DFT results

When a missing Si atom (v_Si) in RhSi [Pnma] is calculated with RPBE + dilute-defect thermodynamics (remark: the same calculation in r2SCAN missed its lab check on diffusion in compounds), the effective formation energy at 300 °C in the stoichiometric crystal is 1.96 eV, the apparent activation energy of defect formation at 300 °C for a 0.2 at.% Rh excess is 0.45 eV and the apparent activation energy of defect formation at 300 °C for a 0.2 at.% Si excess is 3.30 eV. When an O atom (bonded to 1 In and 2 Ga; 3.93 Å from the defect) at an O vacancy holding one H (charge +1; as H on metal; the missing O was bonded to 1 Ga and 3 Zn; nearest metals Zn at 1.7 Å, Zn at 1.9 Å, Zn at 2.1 Å, Ga at 2.7 Å and In at 3.5 Å) in amorphous In-Ga-Zn oxide (In:Ga:Zn = 1:2:1) is calculated with HSE06 on r²SCAN geometries (remark: such values missed their lab check; a learned potential made the glass), the oxygen-17 quadrupolar coupling C_Q is 4.75 MHz. We ran r²SCAN on r²SCAN+rVV10 geometries on MoS₂ (2H polytype, P63/mmc) containing 3.7×10²⁰ As atoms per cm³ on 1% of its S lattice sites (layered bulk crystal, periodic neutral dopants, pristine r2SCAN+rVV10 cell, no SOC) (remark: not checked against measurements) and found that its Fermi level position below the valence band maximum is 0.226 eV and its depth of the Fermi level below the CBM is 1.227 eV. We ran r²SCAN+rVV10 on the 3-cation-layer unsupported (101) slab of anatase TiO₂ (space group I41/amd) (uncovered surfaces) (remark: not checked against measurements; the k-mesh can miss a band edge) and found that its E_vac − E_CBM(bulk) averaged over both faces is 5.21 eV. When CH₂CH₂CH₂C(ads) on Ir(111) is calculated with rev-vdW-DF2, the Bader net charge Q_ads is -0.31 e, the work function shift on adsorption at 1 adsorbate per 1.03 nm² is -0.70 eV and the highest unscaled harmonic adsorbate frequency ω_max is 2982 1/cm. When the reaction O-Hf(OMe)3* + H2S → O-Hf(OMe)2(SH)* + MeOH (co-reactant's ligand exchange; following O-H* + Hf(OMe)4 → O-Hf(OMe)3* + MeOH; the grafted Hf is bonded to one O and one OH of the surface) on α-cristobalite SiO2(101) with 4.9 single silanols per nm² (1.63 nm² cell) is calculated with transition-state theory on rev-vdW-DF2//r²SCAN+rVV10 (remark: r2SCAN+rVV10 missed its lab check on barriers; the products lie above the transition state), the log10[k(300 °C)/s⁻¹], starting from the adsorbed state is 10.4 and the log10[k(400 °C)/s⁻¹], starting from the adsorbed state is 10.5. When Mg substituting for Ga (Mg_Ga) in hexagonal GaN (charge 0, spin 1/2, about C1 symmetry, nucleus: Ga with 4 N at 1.91 to 1.96 Å, 3.8 Å from the atom with the most spin, mean of 2 alike) is calculated with HSE06 (remark: may not be the lowest state of this charge; the cell is far too small for this state; the isotropic part lacks core polarization), the isotropic hf interaction constant a of ⁶⁹Ga is -24.7 MHz and the axial hyperfine coupling constant b of ⁶⁹Ga (with A∥ = a + 2b) is 1.14 MHz. We ran PBEsol ΔSCF on r²SCAN+rVV10 geometries on a Cl atom (in Cl3OW; bonded to W) of reacted WOCl4 (split into Cl3OW (on Ni and Si) and Cl (on Si)) on clean NiSi(010) slab (Miller indices referred to the Pnma cell with b shortest) (θ = 0.89 nm⁻²) (remark: not checked against measurements; the thin slab distorts; the surface is metastable, as it has a lower form; other products may be lower) and found that its BE(Cl 2p3/2) + Φ(adsorbate-free surface) − BE(Cl 2p3/2, Cl bonded to W in WOCl₄ gas) is -2.75 eV. We ran RPBE on rescaled r²SCAN geometries on a free-standing 0.61 nm diameter [001] nanowire of TiAl₃ [I4/mmm] (D022 structure, 16 atoms per repeat, as Al12Ti4) (remark: this method missed its lab check on elements' work functions; partly reconstructed from the ideal cut) and found that its workfunction ϕ is 4.13 eV. We ran r²SCAN+rVV10 on wurtzite-phase Al₀.₇₅Sc₀.₂₅N in which phosphorus occupies 2.08% of the anion positions (σ = 0, single SQS configuration, Al₃₆Sc₁₂PN₄₇) (remark: the same calculation in HSE06 missed its lab check) and found that its computed band gap (counting any defect levels) is 3.2 eV. When V₈C₇ [P4₃32] is calculated with RPBE//rev-vdW-DF2 (remark: not checked against measurements), the free energy of formation at 200 °C from harmonic phonons is -0.518 eV atom⁻¹, the free energy of formation at 300 °C from harmonic phonons is -0.512 eV atom⁻¹ and the free energy of formation at 400 °C from harmonic phonons is -0.506 eV atom⁻¹. When a Ga atom (neighbours O at 1.86, 1.90 and 1.91 Å; H at 1.59 Å; nearest metal Zn at 2.90 Å; 1.59 Å from the defect) at an O vacancy holding two H (charge +2; as one H on metal and a hydroxyl; the missing O was bonded to 1 Ga and 3 Zn; nearest metals Ga at 1.8 Å, Zn at 2.1 Å, Zn at 2.3 Å, Zn at 2.8 Å and Zn at 3.3 Å) in amorphous InGaZnO_x (In/Ga/Zn molar ratio 1/3/6) is calculated with r²SCAN (remark: such values missed their lab check; a learned potential made the glass; the structure isn't a minimum in HSE06), the ⁷¹Ga C_Q is -11.1 MHz and the asymmetry parameter of the nuclear quadrupole interaction is 0.38. We ran ωB97M-V//ωB97X-D3(BJ) on gaseous AsCl(OEt) (name: chloro(ethoxo)arsenic) (remark: not checked against measurements) and found that its adiabatic ionization energy (AIE) is 7.60 eV. When the 28 In atoms in amorphous InGaZnO_x (In/Ga/Zn molar ratio 2/1/2) (defect-free, melt-quenched sample 3) is calculated with r²SCAN (remark: not checked against measurements; a learned potential made the glass), the mean initial-state In 1s BE shift of the 13 atoms with 5 O nearest neighbors (vs. the overall In mean) is 0.08 eV and the mean initial-state In 1s BE shift of the 15 atoms with 6 O nearest neighbors (vs. the overall In mean) is -0.07 eV. We ran PBEsol (partly with r²SCAN force constants) + T-matrix and Boltzmann transport on C on Sb's site in AlSb [F-43m] (charge -1, no free-carrier scattering, 1e20 defects/cm³) (remark: the same calculation in r2SCAN missed its lab check on dopants that give free carriers; the defect's scattering is probably a little low) and found that its mean inverse phonon lifetime at 0.5 THz from defect-induced force-constant changes alone is 0.029 ns⁻¹, its mean inverse phonon lifetime at 1 THz from defect-induced force-constant changes alone is 0.97 ns⁻¹, its mean inverse phonon lifetime at 1.5 THz from defect-induced force-constant changes alone is 17 ns⁻¹, its mean inverse phonon lifetime at 2 THz from defect-induced force-constant changes alone is 97 ns⁻¹ and its mean inverse phonon lifetime at 3 THz from defect-induced force-constant changes alone is 120 ns⁻¹. We ran r²SCAN+rVV10 on CF2 adsorbed on bare monoclinic ZrO2(-111) (coverage 0.75 per nm², reacted: split into CF (on O and Zr) and F (on Zr), 1 C-F bond opened) (remark: not checked against measurements; other products may be lower) and found that its adsorption energy of the reacted state relative to the gas-phase molecule (negative if exothermic) is -3.34 eV. We ran r²SCAN on an O atom (bonded to 3 Ga; 2.44 Å from the defect) at an O vacancy holding one H (charge +1; as H on metal; the missing O was bonded to 3 Ga; nearest metals Ga at 2.0 Å, Ga at 2.2 Å, Ga at 2.7 Å, Ga at 3.0 Å and Ga at 3.3 Å) in amorphous In-Ga oxide (In:Ga = 1:5) (remark: not checked against measurements; a learned potential made the glass; includes a lasting rearrangement of the glass; without the cell's charged background, about 0.2 eV higher per unit of positive charge; with the core hole its sign may differ) and found that its initial-state O 1s binding energy relative to the average for oxygen in the defect-free film is 0.32 eV and its defect-induced initial-state shift in the O 1s binding energy of the same atom is 0.13 eV. When a Zn atom (with a share of the trapped electrons; neighbours O at 1.93, 1.99 and 2.12 Å; nearest metal In at 2.69 Å; 2.92 Å from the defect) at interstitial H (charge -1; as a hydroxyl; nearest metals Ga at 2.5 Å, In at 2.6 Å, Zn at 2.8 Å, Zn at 2.9 Å and In at 3.1 Å) in glassy InGaZnO₄ is calculated with LAK on r²SCAN geometries (remark: such values missed their lab check; a learned potential made the glass; it may ionize in a larger cell; metals trap two of the electrons, and in HSE06 such forms are almost never as stable as charge +1), the QCC C_Q for Zn-67 is 33.8 MHz and the asymmetry parameter of the nuclear quadrupole interaction is 0.58. When gaseous WO2(NEtMe)2 (name: bis(ethylmethylamido)dioxotungsten) is calculated with B2GP-PLYP-D3(BJ)//ωB97X-D3(BJ) (remark: not checked against measurements; spin-contaminated), the vertical ionization energy is 8.24 eV. When the reaction Si-H* + HfI4 → Si-I* + HfHI3 on H-terminated Si(100)-(2×1), one H per surface dimer atom (cell footprint 1.18 nm²) is calculated with optB88-vdW//r²SCAN+rVV10 (remark: not checked against measurements), the ΔE, separated reactants → adsorbed products is 0.00 eV, the reaction energy to the fully separated products, referenced to the separated reactants is 0.92 eV and the byproduct desorption energy, E_des is 0.93 eV. When HfCl₄ at the mono-Cl-terminated Ge(111) surface, one Cl per topmost Ge (intact molecule, surface coverage 0.80 nm^-2) is calculated with r²SCAN+rVV10 (remark: not checked against measurements), the E_slab+ads − E_slab − E_ads,free is -0.33 eV. When 5-layer WSe₂ with AbA CaC AcA CbC BcB stacking (stacking listed bottom to top, anions in uppercase) is calculated with optB86b-vdW (remark: not checked against measurements), the average electrostatic potential at the atoms of layer 2 relative to those of layer 1 (layers numbered from the bottom) is 57.7 mV, the average electrostatic potential at the atoms of layer 3 relative to those of layer 2 (layers numbered from the bottom) is 0.1 mV, the average electrostatic potential at the atoms of layer 4 relative to those of layer 3 (layers numbered from the bottom) is -49.2 mV and the average electrostatic potential at the atoms of layer 5 relative to those of layer 4 (layers numbered from the bottom) is -9.8 mV. When polar orthorhombic (Pca21) Hf0.5Zr0.5O2 with Y on 6.25% of the cation sites, Ti on 3.12% of the cation sites and compensating vacancies on 1.56% of the O sites (stress-free, one quasi-random Zr15Hf14Y2TiO63 cell, uniform polarization reversal with the polar and spacer layers swapping roles) is calculated with r²SCAN+rVV10 (remark: not checked against measurements), the activation barrier for ferroelectric switching is 33.2 meV per formula unit, the total energy change on polarization reversal with the dopant configuration frozen is 8.1 meV per formula unit and the c-axis spontaneous polarization, half the polarization change on switching is 48.3 μC cm⁻². We ran ωB97M-V/SMD//B3LYP-D4 with no outer waters on [Ga(C₆H₅O₃)(H₂O)₄]2+ (solvent: water) (octahedral, singlet, ligand bound by 1 carbonyl O and 1 phenolic O; ligand, in any protonation state: maltolate) and found that its E(HOMO) is -8.877 eV, its LUMO energy (may be a diffuse state) is 0.186 eV, its implicit solvation energy is -889.2 kJ mol⁻¹ and its electric dipole moment with respect to the center of mass is 16.59 D. When an isolated pair of neutral H and Pd atoms (lowest electronic state found, the interaction energy over the bare nuclei's repulsion) is calculated with scalar-relativistic r²SCAN (remark: not checked against measurements), the interatomic screening function at 0.05 Å separation is 0.655, the interatomic screening function at 0.07 Å separation is 0.573, the interatomic screening function at 0.1 Å separation is 0.476, the interatomic screening function at 0.125 Å separation is 0.411, the interatomic screening function at 0.15 Å separation is 0.358 and the interatomic screening function at 0.2 Å separation is 0.280. We ran ωB97X-D3(BJ) on gaseous [(GaBr3)2]⁻ (doublet, rearranged, anion of: gallium tribromide dimer) and found that its q_Hirshfeld per Ga atom is 0.21 e, its q_Hirshfeld per Br atom is -0.24 e, its integrated spin density on each Ga atom (Hirshfeld partitioning) is 0.26 and its integrated spin density on each Br atom (Hirshfeld partitioning) is 0.08. We ran r²SCAN on cleavage on the (310) plane of Cu [Fm3̄m] (cleaved between atomic layers spaced 0.56 Å apart) and found that its traction at a rigid opening displacement of 0.15 Å is 12.0 GPa, its traction at a rigid opening displacement of 0.3 Å is 19.1 GPa, its traction at a rigid opening displacement of 0.45 Å is 22.2 GPa, its traction at a rigid opening displacement of 0.6 Å is 22.9 GPa, its traction at a rigid opening displacement of 0.8 Å is 22.1 GPa and its traction at a rigid opening displacement of 1.05 Å is 19.3 GPa. We ran r²SCAN+rVV10 on O-deficient, Sm-doped monoclinic ZrO₂ (P21/c), 6.25% of cation sites holding Sm and 1.56% of O sites empty for charge neutrality (σ = 0, single SQS configuration, Zr₃₀Sm₂O₆₃) and found that its effective coordination of Sm atoms is 6.8, its mean bond distance of Sm to its bonded neighbours is 2.318 Å, its effective coordination of Zr atoms is 6.6, its mean bond distance of Zr to its bonded neighbours is 2.139 Å, its effective coordination of O atoms is 3.4 and its mean bond distance of O to its bonded neighbours is 2.147 Å. We ran CCSD(T)//ωB97X-D3(BJ) on gaseous Cu(NH3) (name: amminecopper) (remark: not checked against measurements; the ion is at best metastable) and found that its adiabatic electron affinity EA_ad is 0.46 eV and its anion VDE is 0.52 eV. When L12 Ir₃Zr [Pm3̄m] (r²SCAN geometry) is calculated with r²SCAN, the specific Sharvin conductance, (001) plane is 0.904 ×10¹⁵ S/m², the specific Sharvin conductance, (110) plane is 0.878 ×10¹⁵ S/m² and the specific Sharvin conductance, (111) plane is 0.889 ×10¹⁵ S/m². When one CH4 molecule in amorphous Si₄₆N₃₂C₂₆H₂₈ (SiCN:H, [H] = 21 at.%) is calculated with transition-state theory on PBE0-D3(BJ) on r²SCAN+rVV10 geometries (remark: not checked against measurements; the glass is a bond-switching model; for the intact gas, which may also react with the glass; uncertain by an order of magnitude or more; a real film may be far more permeable), the 5-cell median of log₁₀ permeability at 25 °C in the dilute limit, with permeability in mol·m/(m²·s·Pa) is -62.6, the 5-cell median of log₁₀ permeability at 200 °C in the dilute limit, with permeability in mol·m/(m²·s·Pa) is -45.3 and the 5-cell median of log₁₀ permeability at 400 °C in the dilute limit, with permeability in mol·m/(m²·s·Pa) is -36.5. When an O atom (bonded to 2 In, 1 Ga and 1 Zn; 3.33 Å from the defect) at an O vacancy (charge 0; the missing O was bonded to 3 In and 1 Ga; nearest metals In at 1.4 Å, Ga at 2.1 Å, In at 2.3 Å, In at 2.6 Å and Zn at 3.3 Å) in amorphous InGaZnO_x (In/Ga/Zn molar ratio 3/2/1) is calculated with r²SCAN (remark: not checked against measurements; a learned potential made the glass; it may ionize in a larger cell; with the core hole its sign may differ), the initial-state O 1s binding energy relative to the average for oxygen in the defect-free film is 0.22 eV and the defect-induced initial-state shift in the O 1s binding energy of the same atom is 0.06 eV.